DFT results

Q: What does the study of a defect (r2SCAN, against HSE06's band edges) give for Co_Ge in Cu2CdGeTeS3 in Cm?
A: The defect formation energy at mid-gap under the most favorable growth conditions is 1.33 eV and the defect formation energy at mid-gap on the lowest-energy site under the most favorable growth conditions is 1.33 eV.

Q: What does the study of a defect (r2SCAN+rVV10, against HSE06's band edges) give for N_S in Ag2CdSiSe3S in Cm?
A: The defect formation energy at mid-gap under the most favorable growth conditions is 2.50 eV and the defect formation energy at mid-gap on the lowest-energy site under the most favorable growth conditions is 2.50 eV.

Q: What does HSE give for BiGa2S4 in P4/nnc?
A: The calculated band gap is 3.27 eV.

Task: estimate the r²SCAN result for Sc4CS2 in Cmmm.
Answer: bulk modulus B0 92 GPa

Q: What does r²SCAN give for BiScO4 in I4_1md?
A: The density is 6.79 g/cm³, the energy relative to competing phases is 40 meV per atom and the cohesion energy is 5.06 eV/atom.

Q: What does r²SCAN give for the In5Si (110) surface in Cmmm?
A: The surface formation energy is 0.36 J m-2.

Q: What does r²SCAN give for the ZrNb2Tc (010) surface in Immm?
A: The surface formation energy is 2.35 J m-2.

Task: estimate the r2SCAN+U result for La3Fe5O12 in Ia-3d.
Answer: maximum local magnetic moment 3.99 μ_B, spontaneous magnetization 0.22 T and FM stabilisation energy against the most favourable competing order -195 meV per magnetic atom

Task: estimate the HSE result for Ca7CdSn16O40 in Fmm2.
Answer: E_f -1.93 eV/atom

Task: estimate the r²SCAN result for Mg15Ga in P-6m2.
Answer: Wulff shape elongation 1, flatness of the equilibrium crystal habit 1.09, area fraction of the dominant facet family in the Wulff shape 50 %, mean surface energy of the equilibrium morphology 0.68 J m-2, ΔEf (5 nm particle) 0.107 eV/atom and Wulff crystal sphericity 0.93

Task: estimate the HSE result for ordered CuIn0.5Al0.5S2 in I-4.
Answer: calculated min. direct gap 2.11 eV, density 4.11 g/cm³ and energy relative to competing phases 3 meV per atom

Task: estimate the vdW-DF3-opt2 result for Sb3TeI4Cl3 in P3m1.
Answer: atomic volume 36.2 A^3/atom

Task: estimate the HSE result for Sb4Se3 in R-3m.
Answer: calculated band gap 0.00 eV

Task: estimate the r²SCAN result for NiGeTeO6 in P4_2nm.
Answer: bulk modulus B0 213 GPa

Q: What does r²SCAN give for NaGd2CuS4 in Cmcm?
A: The net magnetization is 0.00 Bohr magnetons per atom.

Task: estimate the HSE result for BaSrMgTeO6 in F-43m (remark: without LO-TO splitting).
Answer: top zone-centre optical mode 774 1/cm

Task: estimate the r2SCAN+rVV10 result for the Ca3YTe4 (01-15) surface in R-3m.
Answer: surface formation energy 0.66 J m-2

Q: What does r²SCAN give for the Li2ZnF4 (110) surface in P4_122?
A: The surface formation energy is 0.55 J m-2.

Q: What does r²SCAN give for the Ta2CN (001) surface in P4/mmm (remark: on the TaN side of (001), N next to Ta, H to N)?
A: The E_ads(dissociated NH3, adjacent fragments, r2SCAN) is -0.11 eV.

Q: What does HSE give for NaGeSbO5 in C2/c?
A: The calculated band gap is 4.14 eV.

Task: estimate the r2SCAN+U result for MgVSi2O6 in C2/c.
Answer: atomic volume 11.1 A^3/atom

Task: estimate the r²SCAN result for Y2CuGeBi in P6_3/mmc.
Answer: atomic volume 23.8 A^3/atom

Task: estimate the r²SCAN result for neutral V_Al in α-Al2O3.
Answer: net moment change per monovacancy (ΔM_vac) 3 μ_B

Q: What does r²SCAN give for Mg15Si in P-6m2?
A: The net magnetization is 0.00 Bohr magnetons per atom.